{"compound": "Ag2TeSeS2", "space_group": "No. 9", "method": "r2SCAN and r2SCAN+rVV10", "electronic permittivity": 9.76, "ionic permittivity": 5.03, "refractive index": 3.12, "birefringence": 0.208, "reflectance below the gap": 0.265, "electronic polarisability [Å³ per formula unit]": 25.1}
{"compound": "Ba3Zn2As4", "space_group": "C2/m", "method": "r2SCAN + spin-orbit coupling", "remark": "The undoped crystal's own electrons and holes change the coefficient by 10 μV/K or more up to 10²⁰ per cm³ at 300 K, up to 10²⁰ at 600 K and up to 10²⁰ at 900 K, and the second set's often at heavier doping and lower temperature too. Those values, of which some even have their sign reversed, hang on the overlap, and on giving electrons and holes the same relaxation time. r2SCAN can close a real gap. HSE06 gives these bands no gap", "undoped carriers of each sign (300 K) [per cm³]": 6.4e+19, "undoped carriers of each sign (600 K) [per cm³]": 1.2e+20, "undoped carriers of each sign (900 K) [per cm³]": 1.7e+20}
{"compound": "AgInW2O8", "space_group": "P2/c", "system": "holes", "method": "r2SCAN + spin-orbit coupling", "remark": "The holes are so heavy that they may hop rather than move in bands, which the calculation assumes", "Seebeck coefficient at 300 K (doping 1e+18 per cm³) [μV/K]": 766, "Seebeck coefficient at 300 K (doping 1e+19 per cm³) [μV/K]": 568, "Seebeck coefficient at 300 K (doping 1e+20 per cm³) [μV/K]": 371, "Seebeck coefficient at 300 K (doping 1e+21 per cm³) [μV/K]": 182}
{"compound": "GeAsP", "space_group": "P21", "method": "r2SCAN and r2SCAN+rVV10", "electronic permittivity": 12.1, "ionic permittivity": 0.71, "refractive index": 3.48, "birefringence": 0.241, "reflectance below the gap": 0.306, "electronic polarisability [Å³ per formula unit]": 12.7}